Calculations on C12H18O4 [P-1, triclinic] with r2SCAN+rVV10 yield an enthalpy of formation of -0.34 eV atom⁻¹.